Calculated properties

MnBe₂ in Fd3̄m, no spin by r2SCAN meta-GGA -> shear modulus 175 GPa, Young's modulus 406 GPa